Computed values

α-cristobalite SiO2(101) surface with 4.9 single silanol groups per nm², surface O atom (bonded to H and Si, and to Hf of the adsorbate; 0.1 Å above the adsorbate-free surface's top heavy atom) beside the adsorbed product of the step O-Hf(NEtMe)2(OH)* + H2O → O-Hf(NEtMe)(OH)2* + HNEtMe (earlier: Hf(NEtMe)4 binds at O-H and loses NEtMe as HNEtMe, then H2O replaces the grafted group's NEtMe with OH, releasing HNEtMe), coverage 0.61 per nm² by r²SCAN ΔSCF on r²SCAN+rVV10 geometries (remark: its lab check passed, but had no case like this; the product may have lower forms) → core-level O 1s binding energy (from the vacuum level of the adsorbate-free surface, calibrated to one measured line) 539.48 eV, core-level O 1s binding-energy shift (relative to the substrate's own line) 1.51 eV, initial-state part of the O 1s shift (relative to the substrate's own line) 1.23 eV, final-state (screening) part of the O 1s shift (relative to the substrate's own line) 0.28 eV
clean (-111) face of HfO2 in the monoclinic phase, surface O atom (bonded to H and 2 Hf; 0.1 Å above the adsorbate-free surface's top heavy atom) beside reacted H2S (split into SH (on Hf) and H (on O)), coverage 0.76 per nm² by PBEsol ΔSCF on r²SCAN+rVV10 geometries (remark: its lab check passed, but had no case like this; other products may be lower) → core-level O 1s binding energy (from the vacuum level of the adsorbate-free surface, calibrated to one measured line) 537.05 eV, core-level O 1s binding-energy shift (relative to the substrate's own line) 1.40 eV
amorphous InGaZnO4 with 6.9 OH groups/nm², surface O atom (bonded to Ga, and to Si of the adsorbate; 0.5 Å above the adsorbate-free surface's top heavy atom) beside the adsorbed product of the step O-Si(SiCl3)Cl2* + H2O → O-Si(SiCl3)Cl(OH)* + HCl (earlier: Si2Cl6 binds at O-H and loses Cl as HCl; SiCl3 = trichlorosilyl), coverage 0.86 per nm² by HSE06 ΔSCF on r²SCAN+rVV10 geometries (remark: its lab check passed, but had no case like this; one small patch, and a learned potential made the glass; the surface is metastable, as it has a lower form; the product may have lower forms) → core-level O 1s binding energy (from the vacuum level of the adsorbate-free surface, calibrated to one measured line) 536.17 eV, core-level O 1s binding-energy shift (relative to the substrate's own line) 1.63 eV
bare α-Al2O3(0001), surface O atom (bonded to 2 Al, and to Si of the adsorbate; 0.1 Å above the adsorbate-free surface's top heavy atom) beside the adsorbed product of the step SiMe2(NMe2)2 → SiMe2(NMe2)* + NMe2*, coverage 0.73 per nm² by HSE06 ΔSCF on r²SCAN+rVV10 geometries (remark: its lab check passed, but had no case like this; the product may have lower forms) → core-level O 1s binding energy (from the vacuum level of the adsorbate-free surface, calibrated to one measured line) 536.93 eV, core-level O 1s binding-energy shift (relative to the substrate's own line) 1.69 eV
fully oxygen-covered TiN(111), with the O adatoms extending the N sublattice and a third of them carrying H, surface O atom (bonded to 3 Ti, and to Al of the adsorbate; 0.1 Å above the adsorbate-free surface's top heavy atom) beside intact adsorbed AlCl3, coverage 1.08 per nm² by RPBE ΔSCF on r²SCAN+rVV10 geometries (remark: its lab check passed, but had no case like this; an idealized termination) → core-level O 1s binding energy (from the Fermi level, calibrated to one measured line) 531.15 eV
hydroxyl-covered monoclinic ZrO2(-111) with a bridging OH density of 4.5 × 10¹⁴ cm⁻², O atom (bonded to C, and to Zr of the surface) of intact adsorbed Mo(CO)6, coverage 0.75 per nm² by r²SCAN ΔSCF on r²SCAN+rVV10 geometries (remark: its lab check passed, but had no case like this) → core-level O 1s binding energy (from the vacuum level of the adsorbate-free surface, calibrated to one measured line) 539.11 eV, core-level O 1s binding-energy shift (relative to the substrate's own line) 4.44 eV, initial-state part of the O 1s shift (relative to the substrate's own line) 3.70 eV, final-state (screening) part of the O 1s shift (relative to the substrate's own line) 0.74 eV
Ru(0001)-(1×1)-H with H in all fcc hollows, O atom (in C2H2F3O2; bonded to C, and to 3 Ru of the surface) of reacted CF3COOH (turned into C2H2F3O2 (with H from the slab, on Ru)), coverage 0.99 per nm² by RPBE ΔSCF on r²SCAN+rVV10 geometries (remark: its lab check passed, but had no case like this; other products may be lower) → core-level O 1s binding energy (from the Fermi level, calibrated to one measured line) 531.33 eV
OH/4H-SiC(0001) (1 OH on every top-layer Si), surface O atom (bonded to Si, and to Mo of the adsorbate; level with the adsorbate-free surface's top heavy atom) beside the adsorbed product of the step O-H* + MoO2Cl2 → O-MoO2Cl* + HCl, coverage 1.02 per nm² by PBEsol ΔSCF on r²SCAN+rVV10 geometries (remark: its lab check passed, but had no case like this; an idealized termination; the product may have lower forms) → core-level O 1s binding energy (from the vacuum level of the adsorbate-free surface, calibrated to one measured line) 535.63 eV
clean (100) surface of silicon with p(2×2) ordering of buckled dimers, O atom (bonded to C; one of 2 alike) of intact adsorbed CoCp(CO)2, coverage 0.85 per nm² by PBEsol ΔSCF on r²SCAN+rVV10 geometries (remark: its lab check passed, but had no case like this; partly dissociated, with a bond stretched by over 18%; less sure, as electrons probably drifted into a level that the hole pulls down) → core-level O 1s binding energy (from the vacuum level of the adsorbate-free surface, calibrated to one measured line) 538.45 eV